Simulation summary

HSE06@PBE run on rutile tin dioxide (P42/mnm), (110) in-plane biaxial strain of +1.2% finished: calculated band gap = 2.10 eV; vs experimental value: unstrained SnO2 (tetragonal, P42/mnm): band gap 3.6 eV